First-principles data

crystal, space group, case, functional, density of states within about 0.2 eV of the Fermi level [states/eV per atom], mean Fermi velocity [10⁵ m/s]
NiSe, P4/nmm, on the lattice of CuSe, optB88-vdW, 1.376, 2.825